DFT results

At the r2SCAN meta-GGA level, WAs in I41md (on the lattice of TaAs) shows a lowest zone-center optical phonon frequency (negative if imaginary) of 87.33 cm-1.
According to PBEsol+DMFT, Ta2NbGa2 in P4/mbm has a largest long-lived d-shell local moment in the paramagnetic state of 0.059 Bohr magnetons, a maximum instantaneous local moment of a d shell of 1.718 Bohr magnetons and a quasiparticle mass enhancement of 1.037.